Calculated properties

gaseous Cr(CO)4(NMe3), name: tetracarbonyl(trimethylamine)chromium | ωB97M-V//ωB97X-D3(BJ) (remark: not checked against measurements; far from the other functionals; the double hybrid and the other functionals disagree; a ground state's spin is unsure) | ionization energy (adiabatic): 6.32 eV
gaseous MnCp(PH3), name: (cyclopentadienyl)(phosphine)manganese | ωB97M-V//ωB97X-D3(BJ) (remark: not checked against measurements) | ionization energy (adiabatic): 5.05 eV
gaseous TiH(vinyl)2, name: hydridodivinyltitanium | ωB97M-V//ωB97X-D3(BJ) (remark: not checked against measurements) | ionization energy (adiabatic): 6.91 eV
gaseous CoO(OH)2, name: dihydroxooxocobalt | r2SCAN-D4//ωB97X-D3(BJ) (remark: not checked against measurements; this method's vertical and adiabatic electronic energies are in an impossible order, so at least one is poor) | adiabatic ionisation energy to the rearranged cation: 10.74 eV
gaseous GeMe2(NiPr2), name: (diisopropylamido)dimethylgermanium | ωB97M-V//ωB97X-D3(BJ) (remark: not checked against measurements) | ionization energy (adiabatic): 5.47 eV
gaseous CuF(hfac), name: fluoro(hexafluoroacetylacetonato)copper | r2SCAN-D4//ωB97X-D3(BJ) (remark: not checked against measurements; a ground state's spin is unsure) | ionization energy (adiabatic): 10.01 eV
gaseous NbCl5(SMe2), name: pentachloro(dimethyl sulfide)niobium | PBE0-D3(BJ)//ωB97X-D3(BJ) (remark: not checked against measurements; DFT may falsely share the charge between the ion's pieces) | adiabatic ionisation energy (cation relaxes to weakly associated fragments): 8.66 eV
gaseous Co(SiH3)(CO)3, name: tricarbonyl(silyl)cobalt | B2GP-PLYP-D3(BJ)//ωB97X-D3(BJ) (remark: not checked against measurements; the double hybrid and the other functionals disagree; spin-contaminated) | adiabatic ionisation energy to the rearranged cation: 9.20 eV | adiabatic electron affinity EA_ad (anion undergoes rearrangement): 0.61 eV | VDE of the rearranged anion: 1.45 eV
gaseous CrO2Et2, name: diethyldioxochromium | B2GP-PLYP-D3(BJ)//ωB97X-D3(BJ) (remark: not checked against measurements; spin-contaminated) | adiabatic ionisation energy to the rearranged cation: 8.43 eV | adiabatic EA: 1.64 eV | anion VDE: 1.97 eV
gaseous TiCl3(py), name: trichloro(pyridine)titanium | ωB97M-V//ωB97X-D3(BJ) (remark: not checked against measurements) | ionization energy (adiabatic): 7.14 eV
gaseous NbF4(OiPr), name: tetrafluoro(isopropoxo)niobium | ωB97M-V//ωB97X-D3(BJ) (remark: not checked against measurements; the ion is at best metastable) | ionization energy (adiabatic): 10.15 eV
gaseous SeMe(NHtBu), name: (tert-butylamido)(methyl)selenium | ωB97M-V//ωB97X-D3(BJ) (remark: not checked against measurements; the ion is at best metastable) | ionization energy (adiabatic): 7.31 eV | adiabatic electron affinity (anion is a weakly bound complex of fragments): -0.05 eV | anion vertical detachment energy (anion consists of loosely bound fragments): 2.21 eV